Computed values

Formula  Symmetry  Case  Method  Remark  Result  experiment
HfO4Zr  P21/m, monoclinic  (010) surface plane, 3.4 Å slab  GGA-PBE  -  IP 7.2 eV  -
ZrSi2  Cmcm  (001) surface, 9.1 Å film  GGA-PBEsol  -  workfunction 4.4 eV  ZrSi2 (Cmcm): work function = 3.95 eV
HgMgSe2  P3m1, trigonal  (11-20) surface plane, 6.4 Å slab  DFT-LDA  -  CBM depth below vacuum 4.3 eV  -
CHfNZr  R3m, rhombohedral  -  vdW-DF  -  D(E) averaged from about 0.2 eV below to about 0.2 eV above EF 0.248 states/eV per atom; mean carrier speed at the Fermi energy 8.353 10⁵ m/s  -
C6Ta5W  Cmmm, orthorhombic  -  GGA-PBE  -  D(E) averaged from about 0.4 eV below to about 0.4 eV above EF 0.349 states/eV per atom  -
Al2Ga2N3P  P3m1, trigonal  (11-20) surface plane, 5.0 Å slab  GGA-PBE  -  theoretical Eg^dir 1.477 eV  -
GaAlN2  -  (110) film, about 8 Å thick ({100} on the underlying cubic axes), with B for the outermost Al  GGA-PBEsol  -  workfunction 5.1 eV  -
As  Cmce, orthorhombic  substitutional zinc atom (Zn_As), sublattice concentration 1/24  PBE+D3(BJ)  doubtful  D(E) averaged from about 0.4 eV below to about 0.4 eV above EF 0.190 states/eV per atom  -